r2SCAN predicts that VWMo3 (Cmcm) has a colour parameter L* of 81, a CIELAB a* of 1, a CIE 1976 b* coordinate of 0.00 and a CIELAB chroma of 1.

r2SCAN+rVV10 gives Bi3Se2S2 (C2/m) a colour parameter L* of 72, a CIELAB a* of -3, a CIE 1976 b* coordinate of -5 and a CIELAB chroma of 6.